## CuTi₂As₃ in P-4m2
DFT (PBEsol) results
ΔH_f: -0.61 eV/atom

## NiAu₂Zn in Pmmm
hybrid DFT (HSE06) results
ΔH_f: -0.06 eV/atom

## MgZnO2 in R3m, +2% biaxial strain in the (0001) plane
DFT-LDA results
average volume per atom: 11.7 Å^3/atom

## ordered Zn₀.₂Cd₀.₈S₀.₄Se₀.₆ in R3m
DFT (r2SCAN) results
remark: without LO-TO splitting
ω_max(Γ): 295 cm^-1